At the the learned potential PET-MAD (on structures that it relaxed and DFT didn't) level, Be4B6O12Te (I-43m) (ion: Cu, by: interstitial) shows a MLIP-predicted Em(Cu_i) of 2.02 eV and a MLIP copper interstitial migration energy for three-dimensional diffusion of 2.02 eV.
According to DFT-PBE, tetragonal yttrium dicarbide (I4/mmm, no. 139) has a magnetic moment of 0.0 μB per atom.
According to DFT (r2SCAN), the intermetallic Pt₂AuGa(101) surface (P2/m, no. 10) has a workfunction of 5.1 eV.
At the hybrid DFT (HSE06) level, TlOCl (thallium oxychloride) (R3̄m, no. 166) shows a calculated electronic band gap of 1.9 eV.
According to r²SCAN+rVV10, a (001) slab of palladium indium chloride (PdInCl₇) (C222, no. 21) has a VBM depth below vacuum of 8.0 eV.
According to r²SCAN+rVV10, Tl3BiO3 (Cm) has a magnetic moment of 0.0 μB per atom.
According to BEEF-vdW, Gd₂LuO₄I (Imm2, no. 44) has a ρ_calc of 6.97 g cm⁻³.
According to HSE06+D3, monoclinic SiAs (C2/m) has a cell volume per atom of 21 Å³ per atom.
At the DFT (r2SCAN) level, potassium aluminum silicide (KAlSi) (P4/nmm, no. 129) shows a ρ_calc of 2.09 g cm⁻³, an energy relative to competing phases of -60 meV per atom, a cohesive energy Ec of 3.19 eV/atom and an electronic DOS g(EF) of 0.15 per eV per atom.
At the r²SCAN+rVV10 level, intermetallic BaAc₂Pd₃ (Cmcm, no. 63) shows a ρ_calc of 8.84 g cm⁻³, a cohesive energy Ec of 4.61 eV/atom and an electronic DOS g(EF) of 0.552 per eV per atom.
According to DFT (r2SCAN), intermetallic Rh₂Ir₂Be₃ (I4/mmm, no. 139) has a cell volume per atom of 11 Å³ per atom.
According to DFT (r2SCAN), BiCuS2 (P3m1) has a magnetic moment of 0.0 μB per atom.
According to DFT-PBE, TaSi2 (I4/mmm) has a ΔHf of -0.4 eV/atom. In the lab, TaSi2 (P6222) shows a formation enthalpy of -27.9 kcal/mol (298 K).
According to DFT (r2SCAN), Mg2Zr (P63/mmc) has a magnetic moment of 0.5 μB per atom.
At the learned potential, on a structure that it relaxed and DFT didn't level, a (001) slab of lanthanum iron phosphide (LaFe₂P₂) (I4/mmm, no. 139) shows a carbon adatom adsorption energy Ead predicted by an ML potential on its own relaxed structure of 2.02 eV, an oxygen adatom adsorption energy Ead predicted by an ML potential on its own relaxed structure of -1.47 eV and an E_ads(C) − E_ads(O) (MLIP relaxation and energies) of 3.49 eV.
According to DFT (r2SCAN), barium nickel germanide (BaNi₄Ge) (Cmmm, no. 65) has a ρ_calc of 8.00 g cm⁻³, a cohesive energy Ec of 4.18 eV/atom and an electronic DOS g(EF) of 0.41 per eV per atom.
At the RPBE level, the Bi₂GeTe₄(0001) surface (R3̄m, no. 166) shows an Ead of H using RPBE of 1.33 eV.
At the r²SCAN+rVV10 level, hexagonal boron nitride shows a ρ_calc of 2.33 g cm⁻³, an energy relative to competing phases of -1249 meV per atom and a cohesive energy Ec of 6.96 eV/atom. When it is measured, the density is 2.27 g/cm³ (h-BN) and the cohesive energy is 6.6 eV per atom (hexagonal).
According to DFT (r2SCAN), lanthanum nickel tin germanide (LaNiSnGe₂) (I4mm, no. 107) has a ρ_calc of 7.44 g cm⁻³, a cohesive energy Ec of 4.47 eV/atom and an electronic DOS g(EF) of 0.248 per eV per atom.
According to DFT (r2SCAN), Pb₈O₅(AsO₄)₂ (C2/m, no. 12) has an ionisation energy of a hydrogen-like donor of 13.09 meV, an orbit radius of a donor electron in the hydrogenic model of 24.4 Å and a static dielectric constant for point-charge screening of 22.7.
According to DFT (r2SCAN), potassium lead lanthanum fluoride (KPb₄LaF₁₂) (Cmmm, no. 65) has a cell volume per atom of 17 Å³ per atom.
At the r²SCAN+rVV10 level, MgTeO4 (Pnc2) shows a ΔHf of -1.8 eV/atom.
At the DFT (r2SCAN) level, K₃LuSi₂O₇ (P6₃/mmc, no. 194) shows a ρ_calc of 3.86 g cm⁻³, an energy relative to competing phases of -59 meV per atom and a cohesive energy Ec of 5.71 eV/atom.
At the r²SCAN+D4 level, bismuth zinc oxide (Bi₂ZnO₄) (Pbcn, no. 60) shows a ΔHf of -1.3 eV/atom.